Simulation summary

formula & case & theory & remark & favoured charge state with the Fermi level at the valence band edge of orthorhombic Hf$_{0.5}$Zr$_{0.5}$O$_2$ [e] & lowest-formation-energy charge state at the CBM of orthorhombic Hf$_{0.5}$Zr$_{0.5}$O$_2$ [e] \\
\hline
oxygen vacancy with an added fluorine atom near the interface of orthorhombic Hf$_{0.5}$Zr$_{0.5}$O$_2$(100) deposited on amorphous SiO$_2$ & 1.8 Å from interface 1, on the orthorhombic Hf$_{0.5}$Zr$_{0.5}$O$_2$ side & HSE & one site in one model; shallow levels aren't counted & 1 & 0.00 \\